DFT results

formula & theory & result \\
\hline
Rh substituting for one Ta atom at a depth of 1.3 Å in Al-terminated Al$_{3}$Ta(110) & rev-vdW-DF2 & height of Rh relative to the top atomic plane of the clean surface -1.50 angstrom; Δr(Rh) relative to the lattice site 0.24 angstrom; nearest-neighbor Rh–Al distance 2.45 angstrom; Rh Bader charge -2.11 e; Δr$_{max}$ (host atoms) 0.13 angstrom \\
Rh in place of one Ta atom in the top plane of the Ta(110) surface & rev-vdW-DF2 & height of Rh relative to the top atomic plane of the clean surface -0.19 angstrom; Δr(Rh) relative to the lattice site 0.19 angstrom; nearest-neighbor Rh–Ta distance 2.62 angstrom; Rh Bader charge -1.18 e; Δr$_{max}$ (host atoms) 0.05 angstrom \\